First-principles data

half-Heusler HfCoBi in F-43m was studied in DFT-r2SCAN, where its position of the strongest Raman peak equals 219 cm^-1, its percent area of the most intense Raman band equals 83, its Raman efficiency dS/dΩ of the most intense line equals 7800 ×10⁻⁹ per cm per sr, its total Raman scattering efficiency S equals 9400 ×10⁻⁹ per cm per sr and its average electronic permittivity εel equals 18.21.
Within r2SCAN+SOC, free holes in Sn3Zn2O8 in C2/m, #12 is found to have a Seebeck coefficient at 600 K and a carrier concentration of 1e+18 cm⁻³ of 807 uV/K, a Seebeck coefficient at 600 K and a carrier concentration of 1e+19 cm⁻³ of 609 uV/K, a Seebeck coefficient at 600 K and a carrier concentration of 1e+20 cm⁻³ of 411 uV/K and a Seebeck coefficient at 600 K and a carrier concentration of 1e+21 cm⁻³ of 218 uV/K.
CoLaSeO6 in P312, #149 was studied in r2SCAN+U, where its energy above the convex hull equals 38 meV/atom and its crystal density equals 5.70 g/cc.
Within DFT-r2SCAN, magnesium silicide in Pnma, #62 (at a temperature of 300 K) is found to have a phonon frequency at which cumulative κ_lat reaches 50% of the total of 81 cm^-1 and a phonon frequency at which cumulative κ_lat reaches 90% of the total of 210 cm^-1.